First-principles data

Q: What does ωB97M-V//r2SCAN+rVV10 give for the etch reaction LiF(s) + HBr(g) → LiBr(g) + HF(g) of periodic bulk crystal of LiF (Fm-3m) (remark: only r2SCAN+rVV10 has a lab check's verdict)?
A: The overall reaction energy per atom removed is 2.43 eV.

Q: What does r2SCAN+rVV10 give for the reaction Hf* + 4 F* + 4 HCl(g) → HfCl4(g) + 4 HF(g) at the added Hf atom (originally bonded to 6 F) on (100) surface of HfF₄ with one extra HfF₄ unit (1.52 nm² surface cell) (remark: this method missed its lab check on which materials etch)?
A: The overall reaction energy per atom removed is 2.88 eV.

Q: What does rev-vdW-DF2//r2SCAN+rVV10 give for the etch reaction PdCl2(s) + TMEDA(g) → PdCl2(TMEDA)(g) (TMEDA = tetramethylethylenediamine) of periodic bulk crystal of PdCl₂ (Pnnm) (remark: only r2SCAN+rVV10 has a lab check's verdict)?
A: The overall reaction energy per atom removed is -0.50 eV.

Task: estimate the HSE06-D3(BJ)//r2SCAN+rVV10 result for the reaction Hf* + 4 F* + 2 H(Me2amd)(g) → Hf vacancy + HfF2(Me2amd)2(g) + 2 HF(g) (Me2amd = N,N'-dimethylacetamidinate) at a top Hf atom (originally bonded to 5 F and 1 O) on a-HfO₂ with an areal fluorine density of 6.7×10¹⁴ cm⁻² (1.19 nm² surface cell) (remark: r2SCAN+rVV10 missed its lab check on which materials etch; one patch of a glass that a learned potential made; the surface is metastable, as it has a lower form).
Answer: overall reaction energy per atom removed 4.51 eV